Computed values

rev-vdW-DF2 run on trigonal AlInPAs [P3m1] finished: calculated band gap = 0.55 eV
DFT-LDA run on C54-TiSi2, (010) surface, 8.1 Å thick film finished: calculated band gap = 0.00 eV [experiment: bulk TiSi2 (face-centred orthorhombic, Fddd): band gap 0 eV (a metal, no gap)]
DFT (PBE) run on In2GaSb3 [I-4m2], (100) surface, 4.6 Å film finished: calculated band gap = 0.76 eV
r²SCAN+SOC run on Ge [P63/mmc], (0001) surface, 17.4 Å film finished: calculated band gap = 0.00 eV